First-principles data

clean Mo(110) surface, surface Mo atom (bonded to 10 Mo, and to 2 C and Ru of the adsorbate; 0.1 Å below the adsorbate-free surface's top heavy atom) beside the adsorbed product of the step Ru(dmbd)(CO)3 → Ru(dmbd)(CO)2* + CO* (dmbd = 2,3-dimethylbutadiene), at a coverage of 0.89/nm² by r2SCAN ΔSCF on r2SCAN+rVV10 geometries (remark: its lab check passed, but had no case like this; the product may have lower forms) → core-level Mo 3d5/2 binding energy (from the Fermi level, calibrated to one measured line) 227.45 eV, core-level Mo 3d5/2 binding-energy shift (relative to the substrate's own line) -0.44 eV, initial-state part of the Mo 3d5/2 shift (relative to the substrate's own line) -0.42 eV, final-state (screening) part of the Mo 3d5/2 shift (relative to the substrate's own line) -0.02 eV
uncovered (111) face of Y2O3 in its bixbyite form, Mo atom (in ClMoO2; bonded to 2 O and Cl, and to 2 O of the surface) of reacted MoO2Cl2 (split into ClMoO2 (on O and Y) and Cl (on Y)), at a coverage of 0.52/nm² by HSE06 ΔSCF on r2SCAN+rVV10 geometries (remark: its lab check passed, but had no case like this; its calibration, in a metal, may not carry over; other products may be lower; less sure, as electrons probably drifted into a level that the hole pulls down; functionals disagree widely; less sure for a transition metal in a compound) → core-level Mo 3d5/2 binding energy (from the vacuum level of the adsorbate-free surface, calibrated to one measured line) 237.61 eV
clean Ru(0001) surface, Mo atom (bonded to 2 O and 2 Cl, and to Ru of the surface) of intact adsorbed MoO2Cl2, at a coverage of 0.99/nm² by r2SCAN ΔSCF on r2SCAN+rVV10 geometries (remark: its lab check passed, but had no case like this; partly dissociated, with a bond stretched by over 18%; its calibration, in a metal, may not carry over; at best metastable, as a reacted form is lower; less sure for a transition metal in a compound) → core-level Mo 3d5/2 binding energy (from the Fermi level, calibrated to one measured line) 229.06 eV